Computed values

At the MACE-MPA-0 (machine-learned potential) level, monoclinic SnSi7Ge3C5 (space group Cm) (remark: doubtful: the cell and its end members may not have kept one structure) shows an excess enthalpy over a mechanical mixture of I-4m2 SnSi7Ge8 and I-4m2 SnSi7C8 of 355.5 meV atom⁻¹.
At the RPBE level, rhombohedral SnSi7Ge7C (space group R3m) (remark: doubtful: it includes the strain energy of another functional's geometry) shows an excess enthalpy over a mechanical mixture of I-4m2 SnSi7Ge8 and I-4m2 SnSi7C8 of 126.6 meV atom⁻¹.